clean GaN(10-10) surface under −3.0% in-plane strain, neutral O atom on N's site, A = 1.24 nm² per surface cell by r2SCAN+rVV10 (remark: the reference has a trapped carrier, so it depends on that one's depth) → Bader charge of the O atom (in the top atomic layer) -1.33 e, Bader charge of the O atom (in the fourth atomic layer) -1.35 e, Bader charge of the O atom (in the sixth atomic layer) -1.35 e